Simulation summary

near-interface O vacancy with 2 N substituted for 2 O beside it, for amorphous Al₂O₃ on amorphous InGaZn₄O₇, a-Al₂O₃ side of interface 1, d = 0.2 Å
functional: HISS
remark: one site in one model; a nearby site is lower; a lower state of another sort isn't counted; a lower structure may be missing; includes a wider rearrangement of the stack; not checked against measurements
passivation reaction energy (negative if exothermic) exchanging atoms with N2 molecules and O2 molecules (Fermi level at mid-gap of amorphous InGaZn4O7): 8.26 eV

cleavage of the Si–O bond by H₃PO₄ in water for the Si(OSiH₃)₂F-OSiH₃ cluster model of SiO₂, 3 extra explicit H2O, [etchant] = 1 M, associative alternative to the lowest pathway found
functional: PBE0-D3(BJ)/SMD//B3LYP-D4
remark: this method missed its lab check
Gibbs energy barrier at 25 °C (largest rise from the reactants or any minimum reached first): 58.9 kJ/mol

gas-phase protolysis RhCp(CO)2 + HI → RhI(CO)2 + CpH
functional: transition-state theory with Eckart tunneling on r2SCAN-D4//ωB97X-D3(BJ)
remark: the same calculation in ωB97M-V missed its lab check on rates
log10 of the rate constant in cm³ molecule⁻¹ s⁻¹ (100 °C, high-pressure limit): -23.8
log10 of the rate constant in cm³ molecule⁻¹ s⁻¹ (200 °C, high-pressure limit): -21.7
log10 of the rate constant in cm³ molecule⁻¹ s⁻¹ (300 °C, high-pressure limit): -20.3
log10 of the rate constant in cm³ molecule⁻¹ s⁻¹ (400 °C, high-pressure limit): -19.3

clean β-Si₃N₄(101̄0) surface, etch step SOCl2(g) → Cl (on 1 Si) + SOCl (on 1 N), with the surface's N-Si parted (SOCl2 breaking its S-Cl bond), lateral cell size: 1.32 nm²
functional: r2SCAN+rVV10
remark: charges from the smooth valence density
total Bader charge of the atoms that came from the gas (with the products adsorbed): -0.49 e

amorphous multicomponent oxide with In, Ga and Zn cations in a mole ratio of 4:2:3, O atom (bonded to 1 In, 1 Ga and 1 Zn; 3.18 Å from the defect) at interstitial H (charge +1; as a hydroxyl; nearest metals Ga at 2.3 Å, Zn at 2.4 Å, Ga at 2.8 Å, In at 3.1 Å and Zn at 3.2 Å)
functional: HSE06 on r2SCAN geometries
remark: such values missed their lab check; a learned potential made the glass
quadrupole coupling C_Q of ¹⁷O: 4.61 MHz

dried non-crystalline SiO₂ with strained, surface-exposed Si and free OH at an areal density of 1.4 nm⁻², surface Si atom (bonded to 3 O, and to O of the adsorbate; 1.5 Å below the adsorbate-free surface's top heavy atom) beside reacted tBuCOOH (split into C5H9O2 (on Si) and H (on O)), at a coverage of 0.69/nm²
functional: r2SCAN ΔSCF on r2SCAN+rVV10 geometries
remark: its lab check passed, but had no case like this; one small patch, and a learned potential made the glass; the surface is metastable, as it has a lower form; other products may be lower
core-level Si 2p3/2 binding energy (from the vacuum level of the adsorbate-free surface, calibrated to one measured line): 109.11 eV
core-level Si 2p3/2 binding-energy shift (relative to the substrate's own line): 0.30 eV
initial-state part of the Si 2p3/2 shift (relative to the substrate's own line): 0.31 eV
final-state (screening) part of the Si 2p3/2 shift (relative to the substrate's own line): -0.01 eV

gaseous ClO3, name: chlorine trioxide
functional: ωB97M-V//ωB97X-D3(BJ)
O 2p share of the orbital emptied by vertical ionization: 68 %
Cl 3p share of the orbital emptied by vertical ionization: 15 %
Cl 3s share of the orbital emptied by vertical ionization: 10 %
share of the orbital emptied by vertical ionization that lies outside the free atoms' occupied shells: 7 %
root-mean-square radius of the orbital emptied by vertical ionization: 1.5 Å

tetragonal P42/nmc ZrO₂ with Ba substituting 3.12% of the cation sites and charge-compensating vacancies on 1.56% of the O sites, εxx = εyy = +2% referred to the polar phase's (111) plane, this phase's own lowest-energy orientation, one SQS realization, Zr₃₁BaO₆₃
functional: GGA-PBEsol
remark: the same calculation in r2SCAN+rVV10 missed its lab check; the tetragonal cell is distorted, and is tetragonal only on average
mean static permittivity (at fixed strain): 42.4
static permittivity normal to the film (at fixed strain, with its fourfold axis at about 55° to the film's normal): 32.8
lowest principal static permittivity (at fixed strain): 25.6
middle principal static permittivity (at fixed strain): 34.1
highest principal static permittivity (at fixed strain): 67.5

RuCl₂(CO)₂ on the Al-terminated (100) surface of RuAl
functional: rev-vdW-DF2
shortest bond from adsorbate Ru to surface Al: 2.44 Å
shortest bond from adsorbate Ru to surface Ru: 3.08 Å
shortest bond from adsorbate C to surface Ru: 2.12 Å
shortest bond from adsorbate C to surface Al: 2.17 Å
shortest bond from adsorbate O to surface Al: 2.04 Å
shortest bond from adsorbate Cl to surface Al: 2.26 Å

gaseous [WI5]2
functional: PBE0-D3(BJ)
remark: a ground state's spin is unsure
dipole moment: 0.00 D
HOMO energy: -6.70 eV
theoretical HOMO-LUMO gap: 1.88 eV
zero-point energy: 18.2 kJ/mol
standard entropy at 298 K: 760 J/(mol K)
harmonic wavenumber of the strongest infrared band: 189 cm-1

amorphous InGaZnO4 (cooled at 270 K/ps), Ga atom (bonded to 4 O; 3.96 Å from the defect) at an O vacancy (charge 0; the missing O was bonded to 2 In, 1 Ga and 1 Zn; nearest metals Ga at 1.5 Å, Zn at 2.2 Å, In at 2.3 Å, In at 2.8 Å and Ga at 3.3 Å)
functional: r²SCAN
remark: not checked against measurements; a learned potential made the glass; with the core hole its sign may differ
initial-state Ga 1s binding-energy shift (relative to its element's mean in the defect-free film): -0.11 eV
initial-state Ga 1s binding-energy shift (relative to the same atom without the defect): -0.12 eV

clean W(110) vs. amorphous SiO₂ with 4.1 OH/nm², initial uptake of methoxo(methyl)bis(methylcyclopentadienyl)hafnium after the inhibitor (dimethylamino)trimethylsilane (100 Pa; a layer with a one-molecule gap in each cell wherever it stays), precursor gas at 10 Pa
functional: transition-state theory on rev-vdW-DF2//r2SCAN+rVV10 (no better than guessing on published processes)
remark: this method missed its lab check on sticking probabilities; first steps on ideal surfaces, not a film's selectivity; one patch of a glass that a learned potential made; the limits are for a further step that takes 1 s or no time; the reference surface relaxed to a lower form; the slab has a lower form; this approach missed its lab check on selectivity; uptake on SiO2 may be too high; uptake on W(110) is rough
lower limit of log10 of the uptake rate on W(110) over that on SiO2 (250 °C): 4.8
upper limit of log10 of the uptake rate on W(110) over that on SiO2 (250 °C): 8.6